{"formula": "gas-phase formation of Sc(SiH₃)Cl₂ and SiH₃Cl from ScCl₃ and Si₂H₆ by silylation", "xc": "transition-state theory with Eckart tunneling on PW6B95-D3(BJ)//ωB97X-D3(BJ)", "remark": "not checked against measurements", "log10 of the bimolecular rate constant in cm³/(molecule·s) at 100 °C (high-pressure limit)": -27.1, "log10 of the bimolecular rate constant in cm³/(molecule·s) at 200 °C (high-pressure limit)": -24.1, "log10 of the bimolecular rate constant in cm³/(molecule·s) at 300 °C (high-pressure limit)": -22.3, "log10 of the bimolecular rate constant in cm³/(molecule·s) at 400 °C (high-pressure limit)": -21.1}
{"formula": "gas-phase reaction between SiH₂Cl₂ and NH₂ yielding SiHCl₂ and NH₃ by abstraction", "xc": "transition-state theory with Eckart tunneling on CCSD(T)//ωB97X-D3(BJ)", "remark": "this method's rates of abstraction were about tenfold off measurements", "log10 of the bimolecular rate constant in cm³/(molecule·s) at 100 °C (high-pressure limit)": -15.5, "log10 of the bimolecular rate constant in cm³/(molecule·s) at 200 °C (high-pressure limit)": -14.9, "log10 of the bimolecular rate constant in cm³/(molecule·s) at 300 °C (high-pressure limit)": -14.5, "log10 of the bimolecular rate constant in cm³/(molecule·s) at 400 °C (high-pressure limit)": -14.2}
{"formula": "the gas-phase protolysis TaCl5 + HN(CH3)2 → Ta(N(CH3)2)Cl4 + HCl", "xc": "transition-state theory with Eckart tunneling on ωB97M-V//ωB97X-D3(BJ)", "remark": "this method missed its lab check on rates; the pair may be trapped as a complex", "log10 of the bimolecular rate constant in cm³/(molecule·s) at 100 °C (high-pressure limit)": -19.6, "log10 of the bimolecular rate constant in cm³/(molecule·s) at 200 °C (high-pressure limit)": -18.5, "log10 of the bimolecular rate constant in cm³/(molecule·s) at 300 °C (high-pressure limit)": -17.7, "log10 of the bimolecular rate constant in cm³/(molecule·s) at 400 °C (high-pressure limit)": -17.1}
{"formula": "the gas-phase oxidative addition IrCl(CO)2 + H2 → IrH2Cl(CO)2", "xc": "transition-state theory with Eckart tunneling on ωB97M-V//ωB97X-D3(BJ)", "remark": "this method missed its lab check on rates; overstated, as the saddle lies below the reactants; may be far slower at low pressure", "log10 of the bimolecular rate constant in cm³/(molecule·s) at 100 °C (high-pressure limit)": -8.8, "log10 of the bimolecular rate constant in cm³/(molecule·s) at 200 °C (high-pressure limit)": -9.0, "log10 of the bimolecular rate constant in cm³/(molecule·s) at 300 °C (high-pressure limit)": -9.2, "log10 of the bimolecular rate constant in cm³/(molecule·s) at 400 °C (high-pressure limit)": -9.5}
{"formula": "gas-phase reaction HCl + Si(OH)(OSiH3)3 → H2O + SiCl(OSiH3)3", "case": "second reactant: a molecular model of a lone silanol; surface modeled: silica", "xc": "transition-state theory with Eckart tunneling on r2SCAN-D4//ωB97X-D3(BJ)", "remark": "not checked against measurements", "log10 of the bimolecular rate constant in cm³/(molecule·s) at 100 °C (high-pressure limit)": -26.5, "log10 of the bimolecular rate constant in cm³/(molecule·s) at 200 °C (high-pressure limit)": -24.0, "log10 of the bimolecular rate constant in cm³/(molecule·s) at 300 °C (high-pressure limit)": -22.3, "log10 of the bimolecular rate constant in cm³/(molecule·s) at 400 °C (high-pressure limit)": -21.1}
{"formula": "gas-phase reaction HfCpCl3 + HOSiH2OSiH2OH → Hf(OSiH2OSiH2OH)Cl3 + CpH", "case": "second reactant: a molecular model of a pair of neighbouring silanols; surface modeled: silica", "xc": "transition-state theory with Eckart tunneling on PBE0-D3(BJ)//ωB97X-D3(BJ)", "remark": "not checked against measurements; a proton relay through the neighboring OH wasn't searched, and can be far lower; another of the model's groups binds in the highest saddle, which may lie too low", "log10 of the bimolecular rate constant in cm³/(molecule·s) at 100 °C (high-pressure limit)": -19.2, "log10 of the bimolecular rate constant in cm³/(molecule·s) at 200 °C (high-pressure limit)": -18.8, "log10 of the bimolecular rate constant in cm³/(molecule·s) at 300 °C (high-pressure limit)": -18.5, "log10 of the bimolecular rate constant in cm³/(molecule·s) at 400 °C (high-pressure limit)": -18.3}
{"formula": "the gas-phase abstraction MoO2F2 + CH3 → MoO2F + CH3F", "xc": "transition-state theory with Eckart tunneling on PBE0-D3(BJ)//ωB97X-D3(BJ)", "remark": "not checked against measurements", "log10 of the bimolecular rate constant in cm³/(molecule·s) at 100 °C (high-pressure limit)": -25.7, "log10 of the bimolecular rate constant in cm³/(molecule·s) at 200 °C (high-pressure limit)": -23.0, "log10 of the bimolecular rate constant in cm³/(molecule·s) at 300 °C (high-pressure limit)": -21.2, "log10 of the bimolecular rate constant in cm³/(molecule·s) at 400 °C (high-pressure limit)": -19.9}
{"formula": "homogeneous gas-phase ligand-transfer reaction WOCl₄ + SiH₃N(CH₃)₂ → WO(N(CH₃)₂)Cl₃ + SiH₃Cl", "xc": "transition-state theory with Eckart tunneling on PW6B95-D3(BJ)//ωB97X-D3(BJ)", "remark": "not checked against measurements", "log10 of the bimolecular rate constant in cm³/(molecule·s) at 100 °C (high-pressure limit)": -18.2, "log10 of the bimolecular rate constant in cm³/(molecule·s) at 200 °C (high-pressure limit)": -17.9, "log10 of the bimolecular rate constant in cm³/(molecule·s) at 300 °C (high-pressure limit)": -17.6, "log10 of the bimolecular rate constant in cm³/(molecule·s) at 400 °C (high-pressure limit)": -17.3}
{"formula": "the gas-phase abstraction Pt(acac)2 + H → Pt(CH3C(O)CHC(CH2)O)(acac) + H2", "case": "acac: acetylacetonate", "xc": "transition-state theory with Eckart tunneling on ωB97M-V//ωB97X-D3(BJ)", "remark": "not checked against measurements", "log10 of the bimolecular rate constant in cm³/(molecule·s) at 100 °C (high-pressure limit)": -14.3, "log10 of the bimolecular rate constant in cm³/(molecule·s) at 200 °C (high-pressure limit)": -13.4, "log10 of the bimolecular rate constant in cm³/(molecule·s) at 300 °C (high-pressure limit)": -12.9, "log10 of the bimolecular rate constant in cm³/(molecule·s) at 400 °C (high-pressure limit)": -12.4}
{"formula": "gas-phase formation of CH₃Si(CH₃)₂SiH₃ and CH₄ from Si(CH₃)₄ and SiH₄ by silylation", "xc": "transition-state theory with Eckart tunneling on CCSD(T)//ωB97X-D3(BJ)", "remark": "not checked against measurements", "log10 of the bimolecular rate constant in cm³/(molecule·s) at 100 °C (high-pressure limit)": -59.2, "log10 of the bimolecular rate constant in cm³/(molecule·s) at 200 °C (high-pressure limit)": -49.3, "log10 of the bimolecular rate constant in cm³/(molecule·s) at 300 °C (high-pressure limit)": -42.8, "log10 of the bimolecular rate constant in cm³/(molecule·s) at 400 °C (high-pressure limit)": -38.2}
{"formula": "gas-phase reaction between ZnCl₂ and SiCl₃ yielding ZnCl and SiCl₄ by abstraction", "xc": "transition-state theory with Eckart tunneling on ωB97M-V//ωB97X-D3(BJ)", "log10 of the bimolecular rate constant in cm³/(molecule·s) at 100 °C (high-pressure limit)": -16.1, "log10 of the bimolecular rate constant in cm³/(molecule·s) at 200 °C (high-pressure limit)": -15.6, "log10 of the bimolecular rate constant in cm³/(molecule·s) at 300 °C (high-pressure limit)": -15.3, "log10 of the bimolecular rate constant in cm³/(molecule·s) at 400 °C (high-pressure limit)": -15.0}
{"formula": "the gas-phase ligand exchange Co(CH2CHCH2)(CO)3 + BH3 → CoH(CO)3 + BH2CH2CHCH2", "xc": "transition-state theory with Eckart tunneling on ωB97M-V//ωB97X-D3(BJ)", "remark": "not checked against measurements", "log10 of the bimolecular rate constant in cm³/(molecule·s) at 100 °C (high-pressure limit)": -20.4, "log10 of the bimolecular rate constant in cm³/(molecule·s) at 200 °C (high-pressure limit)": -19.0, "log10 of the bimolecular rate constant in cm³/(molecule·s) at 300 °C (high-pressure limit)": -18.0, "log10 of the bimolecular rate constant in cm³/(molecule·s) at 400 °C (high-pressure limit)": -17.2}